rhombohedral In₃PO₇ (R3m); r2SCAN+rVV10; formation enthalpy: -2.04 eV atom⁻¹